Simulation summary

At the GGA-PBEsol level, LiTb₂Ir₂ in Immm shows an Eg (PBEsol, f bands excluded, Hubbard-I valence) of 0.0 eV.